Computed values

With HSE06, we obtain for the Cd_Mg^0 defect (site 4 of 4) in Mg5Cd3S8 (space group P-4, no. 81) (32-atom cell, chemical potentials of the pure elements) a formation energy E_f of 1.63 eV.